ωB97X-D3(BJ) predicts that the transition state for the gas-phase ligand-exchange reaction SnCl2 + SiH2I2 → SnClI + SiH2ClI (singlet path) has a Si-Cl distance (forming bond) of 2.32 Å and a Mayer bond order of the developing silicon–chlorine bond of 0.68.